RbZnH₂Se₂O₆Br (P2/c) was studied in r²SCAN, where its incompressibility equals 27 GPa. Within r²SCAN, GaFeTi₂ (P4/mmm) is found to have an incompressibility of 131 GPa.